Calculated properties

Calculations on cubic V3W(221) (Fm-3m) with r2SCAN yield a WF of 4.10 eV.
Calculations on HgZnSi2As4 (Pc) with HSEsol yield a computed direct band gap of 1.57 eV, a computed band gap with SOC of 1.48 eV, a calculated density of 5.82 g/cm³ and an energy relative to competing phases of 9 meV atom⁻¹.
With r2SCAN, we obtain for monoclinic CaPr2YZn2 (P2_1/m) a bulk modulus B of 40 GPa.
Calculations on orthorhombic InAl2F7 (Pmc2_1) with r2SCAN yield a ΔEf of -3.46 eV/atom.
Calculations on orthorhombic BiCu2O2(AsO4) (Pnma) with r²SCAN+U yield a bulk modulus B of 103 GPa.
With r2SCAN, we obtain for cubic Ir6Zn2B(331) (Fm-3m) a WF of 5.12 eV.
Calculations on cubic Ho7FeNi8Sb8 (F-43m) with r2SCAN yield a G-modulus of 61 GPa and an E of 153 GPa.
With r2SCAN, we obtain for ScPt2Al (P63/mmc) a ΔEf of -1.25 eV/atom.
With r2SCAN, we obtain for Cr3SnS8 (R-3m) a ΔEf of -0.65 eV/atom.
With r²SCAN+rVV10, from the Fermi surface, we obtain for monoclinic Sb3O5F4 (C2/c) a direction-averaged plasma frequency of 2.25 eV.
With r²SCAN+rVV10, we obtain for Sr3P2 (I-42d) (remark: without LO-TO splitting) a maximum zone-center phonon frequency (no LO-TO splitting) of 282 1/cm.
Calculations on rhombohedral CaScHf2Ni2CuSn2Sb2 (R3m) (temperature: 300) with Boltzmann equation in PET-MAD, on a structure that the potential relaxed and DFT didn't yield an off-diagonal fraction κOD/κL at 300 K (phonon Boltzmann transport, MLFF) of 3.05 %, a Γ_4ph/Γ_total of heat-carrying modes (300 K, BTE, ML potential) of 4.2 %, a phonon mean-free-path at a normalised accumulated thermal conductivity of 0.5 at 300 K (Peierls–Boltzmann equation, ML interatomic potential) of 38.5 nm, a lattice thermal conductivity κa at 300 K (Boltzmann transport, ML potential) of 5.02 W m-1 K-1, a BTE-calculated LTC along the b axis at 300 K using a machine-learning force field (MLFF) of 5.02 W m-1 K-1 and a c-axis κ_lat at 300 K from Boltzmann transport with a machine-learned force field of 2.03 W m-1 K-1.